rosiaite-type SrSb2O6
functional: DFT-r2SCAN
formation energy: -2.08 eV/atom

monoclinic NaAlP [C2/m]
functional: DFT-HSE06
calculated least direct gap: 1.90 eV

α-MgSO4 (112)
functional: DFT-r2SCAN
ionization potential: 8.31 eV

MoZn7 [Fm-3m], compare: mixture
functional: RPBE against the same mixture relaxed again
energy in RPBE above the mixture of its competing phases: 4 meV per atom